[HSEsol] LiGaO2 [Pna21]: elastic constant C33 = 164 GPa, elastic constant C44 = 54.8 GPa, elastic constant C66 = 55.1 GPa
[revPBE] eulytine-type Bi₄Ge₃O₁₂: elastic constant C33 = 84.1 GPa, elastic constant C44 = 35.7 GPa, elastic constant C66 = 35.7 GPa [measured: C44 = 43.6 GPa (single crystal, 298 K)]